Simulation summary

| Crystal | Symmetry | System | Method | Remark | Surface energy [J/m²] |
|---|---|---|---|---|---|
| Na1 Pb1 Pr1 | P6_3/mmc | (11-20) face | r2SCAN | - | 0.73 |
| Na4IrO5 | I4 | (001) surface | r2SCAN | may be polar | 0.39 |
| Cr1 Cu1 O2 | R-3m | (01-12) face | r2SCAN+U | - | 1.17 |
| V5C2 | P-1 | (1-22) surface | r2SCAN | - | 3.16 |
| hcp Os | - | (10-11) face | r2SCAN | - | 3.74 |
| PtInGe | F-43m | (110) surface | r2SCAN+rVV10 | - | 1.16 |
| BaPd2As2 | P4/mmm | (103) surface | r2SCAN | - | 0.75 |
| Si2 Te1 | P2/c | (010) face | r2SCAN+rVV10 | - | 0.18 |
| Bi2 Mg3 Te1 | C2/m | (001) face | r2SCAN+rVV10 | - | 0.36 |
| In2 S4 Te1 | I4/m | (121) face | r2SCAN+rVV10 | - | 0.47 |
| Li1 Mg1 O4 V1 | Cmcm | (111) face | LDA | - | 0.99 |
| Fe13 Ge2 | C2/m | (11-2) face | r2SCAN | - | 2.32 |
| Al2 Nd2 O7 Sr1 | I4/mmm | (001) face | r2SCAN+rVV10 | - | 1.46 |
| C1 Fe3 Zn1 | R-3m | (02-21) face | r2SCAN | - | 2.40 |
| Al1 Ge1 Th4 | I422 | (112) face | r2SCAN+rVV10 | - | 1.50 |
| CsCl-type LaAg | Pm-3m | (110) surface | r2SCAN | - | 0.81 |